With r2SCAN+rVV10, we obtain for Zr_Mo–H_ad complex in free-standing monolayer 2H-MoTe2 (remark: the same atoms are lower as another defect; a lower bound, as the guest's own compounds aren't counted; not checked against measurements) a neutral defect formation energy under Mo-rich conditions, with Zr referenced to hcp Zr and H to H2 gas of -0.67 eV and a neutral defect formation energy under Te-rich conditions, with Zr referenced to hcp Zr and H to H2 gas of -1.33 eV. Calculations on a C atom (in C5HF6O2; bonded to O and 2 C; one of 2 alike) of reacted hexafluoroacetylacetone (enol) (split into C5HF6O2 (on Ga) and H (on O)) on amorphous InGaZnO4 with 6.9 OH per nm² (coverage 0.86 per nm²) with HSE06 ΔSCF on r2SCAN+rVV10 geometries (remark: not checked against measurements; one small patch, and a learned potential made the glass; the surface is metastable, as it has a lower form; other products may be lower; less sure, as electrons probably drifted into a level that the hole pulls down) yield a core-level C 1s binding-energy shift (relative to C bonded to O and 2 C in gaseous Hhfac, a mean over 2 such atoms) of -1.76 eV. With HSE06-D3(BJ) on r2SCAN+rVV10 geometries, we obtain for one He atom on a suspended, one-atom-thick h-BN sheet with a divacancy (in its physisorption well) a calculated Γ-point energy gap E_g in a supercell with 70 sheet atoms of 3.51 eV. With r2SCAN, we obtain for an In atom (bonded to 5 O and 1 H; to 6 O without the defect; 2.09 Å from the defect) at interstitial H (charge -1; as H on metal; nearest metals Ga at 1.8 Å, In at 2.1 Å, In at 2.4 Å, In at 3.3 Å and Ga at 3.5 Å) in amorphous In-Ga-O with In:Ga = 1:2 (remark: not checked against measurements; a learned potential made the glass; usually not the lowest form at this charge; includes a lasting rearrangement of the glass; without the cell's charged background, about 0.2 eV higher per unit of positive charge; with the core hole its sign may differ) an initial-state In 1s core-level shift (CLS) from the mean In binding energy in the defect-free film of -0.09 eV and an initial-state In 1s core-level shift (CLS) from the same atom's binding energy in the pristine structure of -0.05 eV. Calculations on a Zn atom (neighbours O at 1.91, 1.93, 2.01 and 2.01 Å; nearest metal Zn at 2.77 Å; 2.27 Å from the defect) at interstitial H (charge +1; as a hydroxyl; nearest metals Zn at 2.3 Å, Zn at 2.5 Å, Zn at 2.5 Å, Zn at 2.6 Å and Zn at 2.7 Å) in amorphous Ga-Zn-O with Ga:Zn = 1:5 with HSE06 on r2SCAN geometries (remark: such values missed their lab check; a learned potential made the glass) yield a ⁶⁷Zn quadrupolar coupling constant C_Q of 15.1 MHz and an asymmetry η_Q of the quadrupole coupling tensor of 0.74. Calculations on a single Nb atom adsorbed on Ir(111) with transition-state theory on r2SCAN+rVV10 (remark: this method missed its lab check on barriers) yield a hopping rate per path in the easiest direction at 25 °C of 8800 s⁻¹, a hopping rate per path in the easiest direction at 100 °C of 460000 s⁻¹, a hopping rate per path in the easiest direction at 250 °C of 4.2e+07 s⁻¹ and a hopping rate per path in the easiest direction at 400 °C of 5.1e+08 s⁻¹. With LAK on r2SCAN geometries, we obtain for an O atom (bonded to 3 In and 1 Zn; 3.49 Å from the defect) at interstitial H (charge -1; as a hydroxyl; nearest metals Zn at 2.4 Å, Zn at 2.4 Å, Ga at 2.8 Å, In at 2.9 Å and Ga at 3.0 Å) in amorphous In-Ga-Zn oxide (In:Ga:Zn = 2:1:1) (remark: such values missed their lab check; a learned potential made the glass; it may ionize in a larger cell; metals trap two of the electrons, and in HSE06 such forms are almost never as stable as charge +1) an electric quadrupole coupling constant C_Q of the O-17 nucleus of -0.73 MHz. Calculations on the band of the symmetric N-C stretch of CH3 bonded to N (one mode per cell) at the reacting site before the step O-Hf(C5H5)(NMe2)(OH)* + H2O → O-Hf(C5H5)(OH)2* + HNMe2 (earlier: HfCp(NMe2)3 binds at O-H and loses NMe2 as HNMe2, then H2O replaces the grafted group's NMe2 with OH, releasing HNMe2) on OH-terminated α-cristobalite SiO2(101) with 4.9 single Si-OH groups per nm² (1.6 nm² cell) with rev-vdW-DF2 yield an average length of the stretching bonds of 1.463 angstrom. Calculations on the SiF3-NHSiH3 + H2O reaction in aqueous solution (Si–N cleavage, silicon nitride cluster model) (4 further explicit waters, in pure water, associative path) with PBE0-D3(BJ)/SMD//B3LYP-D4 (remark: this method missed its lab check; no saddle was found, so a constrained structure stands in for it) yield a Gibbs free energy change at 25 °C from the separated reactants to transition state 1 (Si-O bond-forming step) of 27.1 kJ/mol and a free energy of the Si–N bond-breaking transition state TS4 relative to the isolated reactants at 25 °C of -1.7 kJ/mol. Calculations on the etch step *SbH + HF(g) → F (on 1 Ga) + *SbH-H (HF splitting its H-F bond; once the site has reacted with 1 HF) on bare (110) surface of GaSb (1.58 nm² cell) with rev-vdW-DF2//r2SCAN+rVV10 (remark: not checked against measurements) yield an E_a (from the adsorbed state) of 0.92 eV, a transition-state energy relative to the separated reactants of 0.29 eV and a reverse barrier of 0.34 eV. Calculations on interstitial Re diffusion in B2Zr (space group P6/mmm) with RPBE on r2SCAN geometries (remark: not checked against measurements; may not be converged with the cell's size) yield a formation energy of the highest transition state for Re migration, referenced to bulk Re of 13.31 eV. Calculations on SiH3Cl* → SiH3* + Cl* on Ni-precovered, Si-terminated NiSi2(111) (15.6 Ni/nm²) (1.15 nm² cell) with optB88-vdW//rev-vdW-DF2 (remark: the same calculation in rev-vdW-DF2 missed its lab check on clean surfaces' barriers; it binds differently on the clean surface) yield a ΔE_a,app (covered − clean), with gas-phase reference states of -1.49 eV. With HSE06 on r2SCAN geometries, we obtain for a Ga atom (bonded to 5 O; 2.76 Å from the defect) at an O vacancy holding two H (charge +2; as one H on metal and a hydroxyl; the missing O was bonded to 1 In and 2 Ga; nearest metals Ga at 1.9 Å, In at 1.9 Å, Ga at 3.1 Å, Ga at 3.2 Å and Ga at 3.6 Å) in a-InGaZnO (In:Ga:Zn = 2:3:1) (remark: such values missed their lab check; a learned potential made the glass; includes a lasting rearrangement of the glass) a C_Q(⁷¹Ga) of -18.5 MHz. With r2SCAN on r2SCAN+rVV10 geometries, we obtain for an O atom (in MoO2; bonded to Mo) of the adsorbed product of the step O-H* + O-MoO2Cl* → (O)2MoO2* + HCl (earlier: MoO2Cl2 binds at O-H and loses Cl as HCl) on hydroxylated monoclinic HfO2 (001) facet with 7.6 μ-OH groups per nm² (coverage 0.95 per nm²) (remark: the product may have lower forms) a ground-state q_Bader(O) of -0.80 e, a final-state Bader charge of O, including the core-hole charge of -0.50 e and an increase in the adsorbate's Bader electron population with the core hole (an overestimate of the charge transfer) of 0.51. Calculations on a freestanding [100]-oriented nanowire, 1.5 nm in diameter, of Al3Os2 (space group I4/mmm) (40 atoms per repeat, as Al24Os16) with r2SCAN (remark: magnetic here, unlike the bulk, perhaps spuriously; functionals differ widely on its moments; its moments gain little, and may vanish with more k-points) yield a DOS at E_F of 0.379 states/(eV atom). With binary-encounter-Bethe (BEB) theory on Hartree-Fock orbitals with an ωB97M-V threshold, we obtain for gaseous CoBr(CO)2 (name: bromodicarbonylcobalt) (remark: not checked against measurements) a total electron-impact ionization cross section at 10 eV of 0.169 Å², a total electron-impact ionization cross section at 12 eV of 0.893 Å² and a total electron-impact ionization cross section at 15 eV of 2.26 Å². With PBEsol ΔSCF on r2SCAN geometries, we obtain for Ta on In's site in zinc-blende InP (space group F-43m) (charge +2, atom: P with 1 Ta at 2.40 Å and 3 In at 2.65 Å, 2.4 Å from the defect) (remark: such values missed their lab check, which had only other elements; one k-point can split like atoms by about 0.3 eV) a P 2p core-level shift (CLS) referenced to the ideal bulk crystal of 0.59 eV. Calculations on O trapped at a vacancy of Ti in Ti2CN (space group I41/amd) (O next to 5 Ti, host C displaced off the lattice sites) with r2SCAN yield a shortest oxygen-titanium distance of 2.11 angstrom, a distance from O to the nearest ideal C lattice site (vacant) of 0.10 angstrom and a distance from O to the nearest Ti vacancy of 2.2 angstrom. Calculations on Si on Al's site next to Si on Al's site in zinc-blende AlAs (space group F-43m) (charge 0, atom: Si with 4 As at 2.34 to 2.41 Å, part of the defect) with r2SCAN yield a Si Bader charge q (ground state) of 1.20 e. Calculations on the Ruddlesden-Popper phase Ca4Hf3O10 ((001) film at +2% biaxial strain, space group P21/c) with LDA (remark: not checked against measurements; the Ruddlesden-Popper cell can't hold tilts that may lower it) yield a strain energy with respect to the stress-free structure of 216.8 meV per formula unit and an average in-plane normal stress (positive in tension) of 6.1 GPa. With r2SCAN with semicore states, we obtain for a Zn atom (bonded to 4 O at 1.95 to 2.10 Å) in amorphous Ga-Zn oxide (Ga:Zn = 1:1) (defect-free, quenched sample 7) (remark: such values missed their lab check; a learned potential made the glass) a ⁶⁷Zn quadrupolar coupling constant C_Q of -22.6 MHz. Calculations on Rh diffusion via vacancies in NbSi2 (space group P6222) (on Si's site, paired with a vacancy of Si) with r2SCAN (remark: not checked against measurements) yield a binding energy of the solute–vacancy pair (positive values mean binding) of 0.77 eV. Calculations on Y on Mo's site in Mo3Al (space group Pm-3n) (rich limits set by the pure elements or spontaneous vacancies, ignoring other compounds) with RPBE on r2SCAN geometries (remark: not checked against measurements) yield a heat of solution of bulk yttrium at the Mo-rich limit of 2.04 eV and a heat of solution of bulk yttrium at the Al-rich limit of 1.73 eV. Calculations on the protonolysis reaction SiHCl2F(g) + HF(g) → SiHClF2(g) + HCl(g) with ωB97X-D3(BJ) yield a length of the reacting Si–Cl bond in the first reactant of 2.02 angstrom, a BO_Mayer(Si–Cl) of the reacting bond in reactant 1 of 1.22, a Hirshfeld charge q_Si in reactant 1 of 0.43 e, a separation between the H and F atoms of the second reactant's reacting bond of 0.93 angstrom and a Mayer bond order (MBO) of the reactive H–F bond in the second reactant of 0.97.